Calculated properties

Cs2Sn2Cl3Br3 in P4mm by DFT-PBE => me* 0.42 m0